Calculated properties

PBEsol ΔSCF on r²SCAN geometries gives a Cl-on-Te substitution neighboring an In-on-Cd substitution in cubic cadmium telluride (charge 0, atom: Cl with 3 Cd at 2.75 to 2.76 Å and 1 In at 3.31 Å, part of the defect) (remark: such values missed their lab check, which had only other elements) a Cl 2p XPS chemical shift vs. Cl on the Te site (q = +1) of -0.44 eV.
DFT (r2SCAN) gives wurtzite ZnO doped with Sc (12.5% of cation sites), charge-compensated by cation vacancies (6.25% of cation sites) (fully relaxed Zn39Sc6O48 supercell, one special quasi-random structure) (remark: the same calculation in HSE06 missed its lab check) a theoretical electronic band gap (counting any defect levels) of 1.67 eV.
optB88-vdW//rev-vdW-DF2 predicts that the reaction SiH4* → SiH3* + H* on Si-terminated C54-TiSi2(111) precovered with 3.9 (Cp) per nm² (A = 1.82 nm²) (remark: the same calculation in rev-vdW-DF2 missed its lab check on clean surfaces' barriers; the layer has a lower arrangement that the search missed; the saddle has no imaginary mode on a rigid slab; the barrier may be too low, as DFT didn't follow the whole path) has an activation energy from the adsorbed reactant of 0.96 eV and an apparent activation barrier, referenced to the gas-phase reactant of 0.61 eV.
HSE06 on r²SCAN geometries predicts that an O atom (bonded to 4 In; to 3 In without the defect; 3.18 Å from the defect) at an O vacancy (charge 0; the missing O was bonded to 2 In and 1 Ga; nearest metals Ga at 1.5 Å, In at 1.6 Å, In at 2.3 Å, In at 3.2 Å and In at 3.5 Å) in amorphous In-Ga-Zn-O (In:Ga:Zn = 10:1:1) (remark: such values missed their lab check; a learned potential made the glass) has a ¹⁷O quadrupole coupling constant (C_Q) of 2.34 MHz.
DFT (LDA) predicts that (In, Gd)-codoped w-AlN with In on 8.33% and Gd on 8.33% of cation sites (fully relaxed Al40In4Gd4N48 supercell, one special quasi-random structure) (remark: the same calculation in r2SCAN+rVV10 missed its lab check) has an electronic dielectric constant in the basal plane of 5.07 and an out-of-plane optical dielectric constant (parallel to c) of 5.23.
DFT (r2SCAN) gives Zr migration by the interstitial mechanism in WN (Pm-3m) a net atomic charge of Zr from Bader analysis, lowest-energy state of 1.98 e, a Zr magnetic moment in the lowest-energy configuration of 0 μ_B, a relaxation volume Ω_rel of the lowest-energy state of 11.2 Å3 and a d_min(Zr-N) in the lowest-energy configuration of 2.17 Å.
rev-vdW-DF2//r²SCAN+rVV10 gives the reaction O(g) → O(surface) on O-adsorbed Ta(110) (θ = 1.1 O/nm², initially adsorbate-free surface) (cell area 0.92 nm²) (remark: r2SCAN+rVV10 missed its lab check) a mean reaction energy between zero coverage and this coverage of -8.11 eV.
HISS gives an O dangling bond (backed by one Si) near the interface of SiO2 on the polar faces of 4H-SiC (3.3 Å into the amorphous SiO2 from interface 1, the Si face, (0001), of 4H-SiC against SiO2, total charge +1, reaction: among the atoms of O-H + H on an anion, a step that breaks Si-C, O-H and O-H and forms C-H and O-H) (remark: one path at one site in one model; an end point may not be fully relaxed; the same calculation in HSE06 missed its lab check) an EIS relative to neutral dangling bond + H2(g) + hole at 4H-SiC VBM of -4.84 eV and a ΔE_final relative to neutral dangling bond alone, H2 in the gas phase and a hole at the valence band maximum of 4H-SiC of -5.89 eV.
harmonic transition-state theory on r²SCAN+rVV10//rev-vdW-DF2 predicts that the reaction CH3CH(CH3)OH* → CH3CH(CH3)O* + H* on Rh(111) precovered with 3.0 CH2CHCH2 per nm² (1.01 nm² cell) (remark: the same calculation in rev-vdW-DF2 missed its lab check on clean surfaces' barriers; the slab's lower magnetic state isn't used; may be too fast, as any rise to the separated fragments isn't counted) has a log₁₀ of the forward rate constant kf (s⁻¹) at 200 °C of 6.6, a log₁₀ of the forward rate constant kf (s⁻¹) at 300 °C of 7.5 and a log₁₀ of the forward rate constant kf (s⁻¹) at 400 °C of 8.1.
DFT (r2SCAN) predicts that H_i near the SiO2/Si(001) interface, biaxially stretched by 1.5% (1.2 Å into the amorphous SiO2 from interface 1, bonded to 1 Si at charge +1, bonded to 1 H at charge -1, Fermi level at the VBM of Si, against H2 molecules) (remark: one site in one model; its rebonding leaves an atom further out short of a bond; the defect moves or rebonds away from this site; not converged with the cell's size; its depth differs with its charge; not checked against measurements) has an E_form(q = -1) of 1.58 eV.
PBEsol on r²SCAN geometries predicts that Sb migration by the vacancy mechanism in WC (P-6m2) (on W's site, paired with a vacancy of W) (remark: not checked against measurements) has an impurity–vacancy binding energy (positive if attractive) of 0.74 eV.
RPBE//rev-vdW-DF2 predicts that the reaction 2 Ni(iPr-dad)2(g) + 3 Al(CH3CH(CH2)CH3)3(g) → Ni2Al3(s) + 9 CH3C(CH2)CH3(g) + 8 CH3CCH(g) + 8 HCN(g) + 33/2 H2(g) (iPr-dad: 1,4-diisopropyl-1,4-diazabutadiene) (remark: this method missed its lab check, putting depositions too far uphill) has a ΔE_elec of reaction of 27.50 eV, a reaction free energy ΔG(T = 200 °C, pi = 1 bar for each gas) of -4.38 eV, a reaction free energy ΔG(T = 300 °C, pi = 1 bar for each gas) of -9.92 eV and a reaction free energy ΔG(T = 400 °C, pi = 1 bar for each gas) of -15.48 eV.
DFT-PBEsol gives the polar Pca2₁ phase of ZrO2 with 6.25 cat.% In and compensating vacancies on 1.56% of O sites (lattice-matched to the polar phase's (001) plane under -2% biaxial strain, own minimum-energy orientation, cation disorder from a single Zr30In2O63 SQS) (remark: not checked against measurements) a smallest pseudocubic lattice constant of 4.959 Å, a median of the three pseudocubic lattice parameters of 5.152 Å and a largest pseudocubic lattice parameter of 5.281 Å.
r²SCAN + harmonic transition-state theory predicts that an O vacancy near the interface of SiO2 on the polar faces of GaN (1.1 Å into the amorphous SiO2 from interface 2, the N face, (000-1), of GaN against SiO2, total charge +1, reaction: Si-H-Si → Si-Si + H on a nearby anion) (remark: one path at one site in one model; only H's modes are counted; no tunnelling; not checked against measurements) has a deuterium kinetic isotope effect (kH/kD) on the forward rate constant at 125 °C of 1.9, a deuterium kinetic isotope effect (kH/kD) on the forward rate constant at 400 °C of 1.6, a kinetic isotope effect on the reverse rate constant, kH/kD, at 125 °C of 3.6 and a kinetic isotope effect on the reverse rate constant, kH/kD, at 400 °C of 2.3.
r²SCAN+rVV10 predicts that an isolated Ge adatom on fully H-terminated diamond(111), one H per top C atom has a closest H separation at the diffusion saddle point (lowest-barrier hop) of 2.42 Å, a transition-state height above the clean surface's topmost atom, for the lowest-barrier hop of 2.05 Å, a Bader partial charge at the lowest-barrier hop's transition state of -0.04 e and an unsigned Hirshfeld spin moment of the adatom in the transition state for the easiest hop of 1.74 μ_B.
transition-state theory on r²SCAN+rVV10 gives a single Na adatom on the W(110) surface (remark: this method missed its lab check on barriers; only a scale, as the barrier is under 3 kT) a per-path rate constant for hopping in the lowest-barrier direction at 25 °C of 2.1e+11 s⁻¹, a per-path rate constant for hopping in the lowest-barrier direction at 100 °C of 3e+11 s⁻¹, a per-path rate constant for hopping in the lowest-barrier direction at 250 °C of 4.3e+11 s⁻¹ and a per-path rate constant for hopping in the lowest-barrier direction at 400 °C of 5.4e+11 s⁻¹.
hybrid DFT (HSE06) gives a Mg-on-Si substitution neighboring a Sn-on-Si substitution in alpha-quartz silica (P3_221) (charge -1, spin 1/2, about C1 symmetry, nucleus: O with 1 Si at 1.60 Å and 1 Mg at 1.91 Å, 2.31 Å from the atom with the most spin) (remark: HSE06, which gave the structure, may spread the hole too far) a spin-up minus spin-down p occupation in the atom's PAW sphere of 0.287 electrons.
HSE06-D3(BJ) on r²SCAN+rVV10 geometries predicts that one Br atom on free-standing monolayer 1H-WSe2 with a double Se vacancy spanning both faces at minimum separation (remark: barely checked against measurements) has an E_ads at the preferred site (vs. isolated atom, > 0 if bound) of 3.10 eV, a deepest-site energy with respect to half a Br2 molecule of -1.95 eV and a ΔE_trap at the deepest site (relative to a pristine-sheet adatom, negative if trapped) of -2.25 eV.
PBEsol on r²SCAN+rVV10 geometries gives a shorted FeCAP made of (001)-oriented Pca21 Hf0.5Zr0.5O2 and W(110) electrodes (8 cation planes thick, ordered alloy, bcc W strained to fit the film, abrupt single-domain model, polarization counted from cubic fluorite, with Sr in place of all the outermost cations and 1 O removed for each outermost cation at its top interface, at the top electrode) (remark: the same calculation in r2SCAN+rVV10 missed its lab check; includes any change in the interface's bonding) an n-type SBH difference between polarization states (away from minus toward the electrode) of -1.45 eV.
RPBE//r²SCAN+rVV10 gives the reaction In(CH3)3(g) → In(CH3)2* + CH3* (dissociative adsorption; In(CH3)2 goes to the N atom and CH3 to the In atom) at two bonded surface atoms (bare In and bare N) on clean InN(11-20) (1.40 nm² cell) (remark: not checked against measurements) a reaction energy relative to the separated reactants of -0.74 eV.
DFT (r2SCAN) predicts that a near-interface arsenic vacancy in the HfO2/Ga-terminated GaAs(001) stack (d = 4.7 Å from interface 1 on the GaAs side, upper GaAs (001) face with cation termination contacting HfO2, 4×Ga coordination) (remark: one site in one model; shallow levels aren't counted; the defect moves or rebonds away from this site) has a lowest-energy charge state with the Fermi level at the GaAs valence band edge of 1 e and a stable charge state for the Fermi level at the GaAs conduction band minimum of -3 e.
DFT (r2SCAN) gives pentatitanium trisilicide (P6_3/mcm) (Mn5Si3 prototype, [0001] tensile loading, all other stresses zero) (remark: run without spin, though a magnetic state lies lower at the highest stress; past the first instability in r2SCAN) a minimum phonon frequency over q-points commensurate with a small supercell at a tensile strain of 10% (excluding acoustic modes at Γ, imaginary given as negative) of 1.13 THz and a minimum phonon frequency over q-points commensurate with a small supercell at a tensile strain of 17.5% (excluding acoustic modes at Γ, imaginary given as negative) of -4.08 THz.
hybrid DFT (HSE06) gives C on Si's site next to Hf on Si's site in beta-Si3N4 (P63/m) (in its lowest form at each charge) (remark: the supercell may bias an open shell's anisotropy; not checked against measurements) a formation energy shift per percent of tensile biaxial (001) strain, q = -1, at EF = EV of -270 meV/%, a lowest slope of formation energy vs. tensile strain among defect orientations, uniaxial stress along [100], charge -1, Fermi level at the valence band maximum of -289 meV/% and a max ∂E_form/∂ε for [100] uniaxial stress, tension positive, maximum taken over orientations, charge state q = -1, εF = VBM of 58 meV/%.
LDA on r²SCAN+rVV10 geometries predicts that ferroelectric t-BaTiO3(001) (P4mm) between (001)-oriented platinum plates with no voltage across them (17 cation planes thick, ending in TiO2, fcc Pt strained to fit the film, abrupt single-domain model, with Sn in place of all the outermost cations at its top interface, polarized toward the top interface, reached by spontaneous reversal from the opposite polarity) (remark: the same calculation in HSE06 missed its lab check) has a Φn (P pointing away from the interface) of 0.31 eV, an electron injection barrier at the electrode to which the polarization points of 1.26 eV, a Schottky barrier for holes ΦBp (P away from the contact) of 1.48 eV and a hole Schottky barrier height with polarization pointing toward the interface of 0.54 eV.